Simulation summary

Compound & Space group & Case & Theory & Average electron effective mass [m_e] \\
\hline
SnSi3O8 & Immm & - & PBEsol & 0.34 \\
orthorhombic Si₂GeO₆ & C222 & +1% biaxial strain in the (001) plane & PBEsol & 0.53 \\
rhombohedral barium nickel vanadium oxide (BaNi₂V₂O₈) & R3̄ & - & PW91 & 4.66 \\
orthorhombic Cu₃NbSe₂S₂ & Cmm2 & +1% biaxial strain in the (001) plane & PBEsol & 1.08 \\
cubic scandium nickel phosphide (ScNiP) & F4̄3m & - & mBJ & 1.20 \\
tetragonal zinc tantalum niobium oxide (ZnTaNbO₆) & P4₂nm & - & PBEsol & 1.04 \\
rhombohedral ordered Cd₀.₆Zn₀.₄Se & R3m & +1% biaxial strain in the (11-20) plane & PBEsol & 0.06 \\
Sn2GeSiO8 & Pmmm & - & r2SCAN & 0.25 \\